Computed values

optB88-vdW predicts that Pt8Ge3Si5 (space group Pm) has a DOS near EF (about ±0.4 eV) of 0.271 states/eV per atom.
r2SCAN predicts that Pt2Bi3Sb (space group R-3) has a DOS near EF (about ±0.4 eV) of 0.277 states/eV per atom.
PBEsol predicts that Sn6Ge3PbSi2 (space group C2) has a DOS near EF (about ±0.4 eV) of 0.105 states/eV per atom.
revTPSS gives the Sn(Si) defect (next to 3 Ge, 2 Si and 5 W) in W2GeSi3 (space group Fdd2) (site fraction 1/12) a DOS near EF (about ±0.4 eV) of 0.167 states/eV per atom.
PBE gives Ti3Mo3Al2C4 (space group P3m1) a DOS near EF (about ±0.4 eV) of 0.428 states/eV per atom.
PBEsol predicts that the V(Al)[0] defect (site 3 of 3) in D023 ZrAl3 (space group I4/mmm) (cell size N_atoms = 32) has a DOS near EF (about ±0.4 eV) of 0.295 states/eV per atom.
r2SCAN gives the S(C) defect (next to 5 Ta and 1 Ti) in Ta3TiC4 (space group C2/m) (25% S doping) a DOS near EF (about ±0.4 eV) of 0.393 states/eV per atom.
vdW-DF-cx gives TaMoS2Se2 (space group P-6m2) (remark: doubtful) a DOS near EF (about ±0.4 eV) of 0.375 states/eV per atom.
r2SCAN gives the Pd(Lu)[0] defect in L12 LuPd3 (cell size N_atoms = 32) (remark: doubtful) a DOS near EF (about ±0.4 eV) of 0.603 states/eV per atom.
PBEsol predicts that LaCuSb2 (space group P4/nmm) has a DOS near EF (about ±0.4 eV) of 0.291 states/eV per atom.
r2SCAN gives WTiIr2O8 (space group Immm) a DOS near EF (about ±0.4 eV) of 0.274 states/eV per atom.
PBE gives the O(N) defect (next to 5 Ti and 1 Zr) in ZrTi3N4 (space group Cmmm) (site fraction 1/16) a DOS near EF (about ±0.4 eV) of 0.423 states/eV per atom.
PBEsol predicts that MnBiFeRuO6 (space group R3) (remark: not the ground state; doubtful: the average over energy may be far from the value at the Fermi level itself, and can even change the other way) has a DOS near EF (about ±0.4 eV) of 0.655 states/eV per atom and a spin polarization near the Fermi level of -36.78 %.
LDA gives Li3Al2 (space group R-3m) a DOS near EF (about ±0.4 eV) of 0.190 states/eV per atom.
r2SCAN predicts that W substituting for Mo in MoAlB MAB phase (space group Cmcm) (25% W) has a DOS near EF (about ±0.4 eV) of 0.201 states/eV per atom.
PBE predicts that the P(i)[0] defect in Pd5InP (space group P4/mmm) (cell size N_atoms = 28) has a DOS near EF (about ±0.4 eV) of 0.394 states/eV per atom.